Computed values

rev-vdW-DF2 predicts that the formation of SiN(CH3)2* and H* from adsorbed SiHN(CH3)2 on (010)-oriented ScSi with Sc/Si surface termination (Miller indices for c < a < b) has a stretched Si-H bond length in the TS geometry (bond breaking) of 2.38 Å, an abs(ν_imag) at the TS, rigid slab of 88 cm-1, a net Bader charge of the adsorbate at the transition state of -1.20 e and a ΔE_ZPE‡ for the forward reaction of -0.09 eV.

DFT-r2SCAN predicts that a near-interface V_C for SiO2 on polar-face 4H-SiC (model 3) (z = 3.2 Å on the 4H-SiC side of interface 2 (C-face (000-1) 4H-SiC against SiO2), bonded to 4 Si atoms) (remark: one site in one model; a metastable level in HSE06; the carrier is trapped on other atoms nearby; involves a charge that breaks a bond of the interface's own; the same calculation in HSE06 missed its lab check) has a Fermi level above the 4H-SiC VBM at which charge states -1 and -2 have equal formation energy of 2.14 eV.

DFT-HSE06 predicts that Sc substituting for Ga complexed with Mn substituting for Ga in wurtzite GaN (P63mc) (charge +2, spin 1, about Cs symmetry, nucleus: Ga with 4 N at 1.92 to 2.08 Å, 3.19 Å from the atom with the most spin) (remark: the isotropic part lacks core polarization) has a ⁶⁹Ga isotropic hyperfine coupling of 23.5 MHz and a dipolar hyperfine coupling T(⁶⁹Ga) (A∥ = A_iso + 2T) of 1.75 MHz.

DFT-r2SCAN gives Ga on Al's site near the interface of amorphous Al2O3 on amorphous InGa3Zn2O8 (0.3 Å into the amorphous Al2O3 from interface 2, at a site bonded to 4 O) (remark: one site in one model; one charge is only metastable; the glass itself may hold the carrier; the same calculation in HSE06 missed its lab check) a Fermi level above the amorphous InGa3Zn2O8 VBM at which charge states +1 and 0 have equal formation energy of 0.07 eV.

rev-vdW-DF2 gives adsorbed CH3 on Rh(111) with preadsorbed F at 11.9 atoms/nm² (periodic surface cell of 1.01 square nanometres) (remark: this method missed its lab check on clean surfaces) an adsorption energy, with more negative values meaning stronger binding of -1.86 eV and a change in adsorption energy relative to the clean surface (positive = weaker binding) of 0.27 eV.

ωB97X-D3(BJ) gives the TS of the Zn(CH2)(CH3) + OH abstraction channel in the gas-phase reaction of O atoms with Zn(CH3)2 (on the S = 1 surface) an unsigned imaginary frequency ν_i of 1530 cm-1, a Zn–O bond length (additional bond between the reactants) of 1.82 Å, a Mayer bond order of the extra zinc–oxygen bond connecting the two reactant fragments of 0.88, a C–O bond length (additional bond between the reactants) of 2.40 Å, a Mayer bond order of the extra carbon–oxygen bond connecting the two reactant fragments of 0.14 and a Hirshfeld partial charge summed over the first reactant's atoms of 0.38 e.

DFT-r2SCAN gives CoSi2 (Fm-3m) (fluorite-type structure, in shear on (111) along [11-2], other stresses relaxed) a lowest Christoffel eigenvalue ρv² over all propagation directions at 17.5% shear strain of 15.0 GPa.

r²SCAN+rVV10 gives the band of the skeletal bend at Ru bonded to C and 9 Ru (mixed with the skeletal bend at CH2 bonded to C and three Ru; antisymmetric Ru-C stretch of CH2 bonded to C and three Ru; 2 modes per cell) at the reacting site after the step ZnEt* → Zn* + Et* (earlier: ZnEt2 dissociates at its bond to Et) on uncovered (0001) face of ruthenium (slab model with a cell area of 1.0 nm²) (remark: the product may have lower forms) a contrib. of named motion to band of 38 %.

r²SCAN with half a core hole predicts that an O atom (neighbours Ga at 1.77 Å (which has 4 O), Ga at 1.79 Å (4 O); 2.46 Å from the defect) at an O vacancy (charge 0; the missing O was bonded to 1 In, 2 Ga and 1 Zn; nearest metals Ga at 1.6 Å, In at 2.1 Å, Ga at 2.2 Å, Zn at 2.5 Å and Ga at 2.9 Å) in amorphous InGaZnO4 of low density (4.75 g/cm³) (1 eV broadening, energy scale calibrated to ZnO's measured peak) (remark: such values missed their lab check; a learned potential made the glass) has a rising-edge energy at 0.25 Mb in the O K-edge absorption spectrum of 531.30 eV, an absorption-weighted mean photon energy ⟨E⟩ at the O K edge from 528 to 548 eV of 538.81 eV, an energy of the 1st of 3 peaks in the oxygen K-edge X-ray absorption spectrum of 535.4 eV, an O K-edge photoabsorption peak location (no. 2 of 3) of 539.2 eV and a photon energy at the 3rd of 3 O K-edge absorption maxima of 543.0 eV.

HSE06 on r²SCAN geometries gives an O atom (bonded to 1 In and 3 Ga; 3.50 Å from the defect) at interstitial H (charge -1; as a hydroxyl; nearest metals Ga at 2.5 Å, Ga at 2.5 Å, Ga at 2.7 Å, Ga at 2.9 Å and Zn at 2.9 Å) in amorphous InGaZnO_x (In/Ga/Zn molar ratio 1/4/1) (remark: such values missed their lab check; a learned potential made the glass; metals trap two of the electrons, and in HSE06 such forms are almost never as stable as charge +1; includes a lasting rearrangement of the glass) a ¹⁷O quadrupolar coupling constant C_Q of 3.55 MHz.

PBEsol on HSE06 geometries predicts that a Si antisite on the C site complexed with Ga substituting for Si in 4H-SiC (P63mc) (4H polytype, charge 0, spin 1/2, on the hexagonal site of Si and the quasi-cubic site of C, about Cs symmetry, nucleus: C with 3 Si at 1.86 to 1.87 Å and 1 Ga at 1.96 Å, 3.21 Å from the atom with the most spin, mean of 2 alike) (remark: a mean over unlike nuclei or directions) has a ¹³C isotropic hyperfine parameter a_iso of 7.39 MHz, a dipolar part of the ¹³C hyperfine interaction, (A∥ − A_iso)/2 of 7.43 MHz and a spin-up minus spin-down electron count in the atom's Voronoi cell of 0.070 electrons.

RPBE//r²SCAN+rVV10 predicts that the etch step F2(g) → F (on 1 In and 1 O) + F (on 2 In), with the surface's In-O parted (F2 breaking its F-F bond) on clean bixbyite In2O3(111) surface (lateral cell size: 1.78 nm²) (remark: not checked against measurements) has an initial-state adsorption energy E_ad (negative for binding) of -0.19 eV, a ΔE (separated reactants → product) of -2.19 eV and an E_product,min − E_reactants for the same dissociation, product bonding not necessarily as written of -2.45 eV.

r²SCAN on HSE06 geometries predicts that Ga on Al's site next to Ga on Al's site in α-Al2O3 (R-3c) (charge +1, spin 1/2, about C1 symmetry, nucleus: Ga with 6 O at 1.87 to 2.15 Å, part of the defect, 2.15 Å from the atom with the most spin) (remark: the isotropic part lacks core polarization; in a test radical the isotropic part was over 25% off the all-electron value) has a ⁶⁹Ga isotropic hyperfine coupling of -18.8 MHz and a dipolar hyperfine coupling T(⁶⁹Ga) (A∥ = A_iso + 2T) of 0.40 MHz.

PBEsol ΔSCF on r²SCAN+rVV10 geometries predicts that an F atom (bonded to Ta; F-Ta 1.83 Å) of intact adsorbed TaF5 on p(2×2) asymmetric-dimer reconstruction of clean Si(100) (θ = 0.85 nm⁻²) (remark: not checked against measurements; partly dissociated, with a bond stretched by over 18%; less sure, as electrons probably drifted into a level that the hole pulls down) has a F 1s core-electron binding-energy shift relative to molecular TaF5 in the gas phase, F bound to Ta, mean over 5 atoms of -1.65 eV.

DFT-r2SCAN gives a B antisite on the N site complexed with Al substituting for B in hexagonal BN (expt. lattice, Q = 0) (remark: such values missed their lab check, which had only other elements) an initial-state chemical shift of the boron 1s binding energy for one atom 3.7 Å from the centre of the defect, referenced to the perfect lattice of 0.84 eV.

rev-vdW-DF2 predicts that MoOCl adsorbed on Si-terminated Mo3Si(110) precovered with 11.8 O per nm² (1.35 nm² cell) (remark: this method missed its lab check on clean surfaces; the surface itself rearranges; the layer rearranges into a higher form than its reference, and a lower one may exist; the layer has a lower arrangement that the search missed) has an adsorption energy, with more negative values meaning stronger binding of -4.85 eV and a change in adsorption energy relative to the clean surface (positive = weaker binding) of 0.36 eV.

HSE06 ΔSCF predicts that an N atom (bonded to 1 Al at 1.90 Å and 3 Ga at 1.95 to 1.96 Å; 3.2 Å from the defect's centre; 1.0 Å into the Al0.25Ga0.75N from the interface at the Ga face (0001) of GaN) at an N vacancy (charge 0; spin moment 1 μB; 1.0 Å into the Al0.25Ga0.75N from the interface at the Ga face (0001) of GaN) in a stack of Al0.25Ga0.75N grown pseudomorphically on GaN(0001) (remark: atoms' shifts narrowly missed their lab check; one small model of the interface; the alloy is an ordered stand-in; the mean of any spin-split line; includes this model's interface dipole) has a N 1s CLS vs. the mean BE in the defect-free GaN interior of -0.15 eV.

rev-vdW-DF2 on r²SCAN+rVV10 geometries predicts that the reaction W-O + NH3 → W-NH2 + H-O of one molecule with one W-O bond in WO3 (amorphous) (one site picked for a low-lying product, d(W–O) = 1.83 Å, ∠W–O–W = 112°, attacked W bound to 6 O, leaving O to 2 W) (remark: not checked against measurements; a learned potential made the glass; other bonds change too; its cells are open ones, with large voids; the search is unsure in glasses with a metal) has an energy of the pre-reaction complex relative to the gas-phase molecule and the bare glass of -1.41 eV.

RPBE//r²SCAN+rVV10 predicts that the etch step CF4(g) → CF (on 3 Nb) + 3 F (each on 3 Nb) (CF4 breaking its C-F bond) on (110)-oriented niobium with a clean surface (in-plane supercell area: 1.23 nm2) (remark: not checked against measurements) has an energy barrier from the adsorbed state of 1.14 eV, a TS energy relative to separated reactants of 1.25 eV, an energy barrier for the back reaction of 6.95 eV and an overall barrier (largest rise from any state to a later one) of 1.25 eV.

r²SCAN with semicore states predicts that an In atom (bonded to 6 O at 2.08 to 2.32 Å) in amorphous ternary oxide containing indium and zinc in a mole ratio of 5 to 1 (undefected host, quenched structure no. 5) (remark: such values missed their lab check, which had only other elements; a learned potential made the glass) has a C_Q(¹¹⁵In) of 220 MHz.

HISS predicts that Au substituting for Ga in beta-Ga2O3 (Ga site, CN = 6 (O), d_avg = 2.00 Å, M = 0 μB (q = +2), 1 μB (q = +1)) (remark: such values missed their lab check) has a vertical emission energy for radiative electron capture at charge state +2 of 2.08 eV and a vertical photoionization energy for electron emission from charge state +1 of 4.97 eV.

r²SCAN-D4//ωB97X-D3(BJ) gives the gas-phase reaction of the iridium amidinate complex Ir(Me-amd)(CO)2 with atomic oxygen to form Ir(CH3NC(CH2)NCH3)(CO)2 and OH (Me-amd: N,N'-dimethylacetamidinate) (remark: the same calculation in ωB97M-V missed its lab check on transition metals' reaction enthalpies) a ΔH_rxn at 298 K of -60.1 kJ mol⁻¹.

r²SCAN with a full core hole gives an O atom (of a hydroxyl; neighbours Ga at 1.87 Å (which has 4 O), Zn at 2.08 Å (4 O), Zn at 2.20 Å (4 O); H at 0.974 Å; 0.97 Å from the defect) at interstitial H (charge +1; as a hydroxyl; nearest metals Zn at 2.5 Å, Ga at 2.5 Å, Zn at 2.6 Å, Zn at 2.9 Å and Zn at 3.1 Å) in amorphous ternary oxide containing gallium and zinc in a mole ratio of 1 to 2 (remark: such values missed their lab check; a learned potential made the glass) a defect-induced shift of the same atom's O K-edge onset of 2.08 eV and an O K-edge XANES centroid shift (same atom, with defect minus without) of 0.99 eV.

r²SCAN+rVV10 predicts that the reaction Si-O + CH3OH → Si-OCH3 + H-O of one molecule with one Si-O bond in Si2N2O (amorphous) (for the bond with the lowest-lying transition state identified) (remark: barely checked against measurements; a learned potential made the glass; probably about 0.2 eV too low, to judge by coupled cluster on molecules; the attacked bond doesn't fully break) has an activation energy relative to the molecule's lowest-energy state next to the bond of 0.58 eV.